Calculations on Au substituting for Zr in monoclinic O2Zr (charge -2, spin 1/2, about C1 symmetry, nucleus: Zr with 7 O at 2.00 to 2.28 Å, 3.67 Å from the atom with the most spin) with DD-PBE0 on HSE06 geometries (remark: hardly checked against measurements for such a metal; the isotropic part is numerically unsure by about 3 MHz; the isotropic part lacks core polarization) yield an isotropic ⁹¹Zr hyperfine coupling a of -6.18 MHz.

With hybrid DFT (HSE06), we obtain for Al on Zr's site next to interstitial H in HfZrO4 (Pc) (polar orthorhombic phase, Hf and Zr in alternate (001) planes, charge +1, spin 1/2, about C1 symmetry, nucleus: Zr with 7 O at 2.04 to 2.25 Å, 2.04 Å from the atom with the most spin) (remark: a lower, rearranged state exists; the isotropic part is numerically unsure by about 3 MHz; the isotropic part lacks core polarization) an isotropic ⁹¹Zr hyperfine coupling a of 14.2 MHz.